Crystal	Case	Functional	Remark	Shortest bond length Ir-Ir [Å]	Longest bond length Ir-Ir [Å]	Bond length Ir-F (to the adsorbate) [Å]
Ir(111) with one fcc-bound O atom per four top-layer Ir atoms (2×2 periodicity)	surface Ir atom (bonded to 9 Ir, and to F of the adsorbate; 1.3 Å below the adsorbate-free surface's top heavy atom) beside reacted HF (split into F (on Ir) and H (on O)), θ = 0.98 nm⁻²	r2SCAN+rVV10	other products may be lower	2.66	2.74	2.00